First-principles data

crystal & symmetry & system & method & remark & effective mass of electrons [mₑ] \\
\hline
SnBiSbTe₄ & R-3m & - & DFT (LDA) & - & 0.12 \\
Cd2ZnTe3 & Cmc21 & - & DFT-PBEsol & - & 0.07 \\
CdMgZn₂O₄ & Amm2 & - & RPBE+D3 & - & 0.20 \\
Ge₂SSe & P2₁/m & - & rVV10 & doubtful & 0.26 \\
Zr₂PtSe₂S₄ & - & free-standing 2D crystal & MS2 & - & 0.77 \\
La₃YO₄I₄ & I4mm & - & vdW-DF-cx & - & 0.92 \\
beta-TeO2 & Pbca & - & DFT-r2SCAN & - & 0.50 \\
InSc₂AlO₆ & R3 & - & DFT (LDA) & - & 0.49 \\
tetragonal Na₃SbS₄ & - & - & r²SCAN+D3(BJ) & - & 0.91 \\
Ba₂SrHfTi₂O₉ & Cmmm & - & PBE+U & - & 0.71 \\
B₆AsN₅ & P31m & - & GFN1-xTB (tight binding) & - & 1.78 \\
2H-WTe₂ & - & free-standing 2D crystal, 2-layer-thick film & PBE+SOC & doubtful & 0.39 \\
InGaS2 & P63mc & sheet, 2 layers & r²SCAN+D3(BJ) & - & 0.22 \\
Ca₃MgCl₈ & C2/m & - & PBE+D3(BJ) & - & 0.65 \\
InGa3P4 & Cm & - & GLLB-SC & - & 0.15 \\
Hg2MgZn3Se6 & P1 & - & RPBE & - & 0.07 \\